Calculated properties

Task: estimate the r2SCAN+rVV10 result for a neutral sulfur vacancy (V_S) (site 1 of 2) in Cd₅ZnS₂Se₄ (No. 8) (36-atom host supercell).
Answer: calculated largest gap near EF 1.822 eV and calculated electronic gap between occupied and empty levels 1.822 eV